First-principles data

MgZr4N5 (I4/m, tetragonal)
functional: PBEsol
density of states N(E) averaged over approximately EF ± 0.4 eV: 0.223 states/eV per atom

W2Mo7Pt3 (Pm, monoclinic), substitutional hafnium on the molybdenum site (Hf_Mo) (site 3 of 4), 1 in 14
functional: rVV10
density of states N(E) averaged over approximately EF ± 0.4 eV: 0.859 states/eV per atom

Hf3TaSe8 (P-3m1)
functional: SOGGA11
density of states N(E) averaged over approximately EF ± 0.4 eV: 0.239 states/eV per atom

IrRhIn2 (P4/mmm)
functional: PBEsol
density of states N(E) averaged over approximately EF ± 0.4 eV: 0.437 states/eV per atom

Au3Ag7In2 (P3m1, trigonal), substitutional lead on the silver site (Pb_Ag) (site 1 of 7), 1 in 28
functional: N12
remark: doubtful: the cells may differ in a second way, such as a distortion that only some of them made, so their differences needn't come from the stated change
density of states N(E) averaged over approximately EF ± 0.4 eV: 0.328 states/eV per atom

B2 NiMn (Pm-3m), Pb substituting for Mn, 1 in 16
functional: r2SCAN+rVV10
density of states N(E) averaged over approximately EF ± 0.4 eV: 0.518 states/eV per atom
spin polarization P close to the Fermi level: -41.82 %
net spin magnetic moment per cell: 72.06 μ_B
maximum spin magnetic moment on a single atom: 3.890 μ_B

PdPtIn2 (P4/mmm)
functional: optB88-vdW
density of states N(E) averaged over approximately EF ± 0.4 eV: 0.386 states/eV per atom
enthalpy of mixing ΔH_mix from the Pm-3m end members PdIn and PtIn: -7.046 meV/atom

V5B2C (I4/mcm, tetragonal)
functional: AM05
density of states N(E) averaged over approximately EF ± 0.4 eV: 0.494 states/eV per atom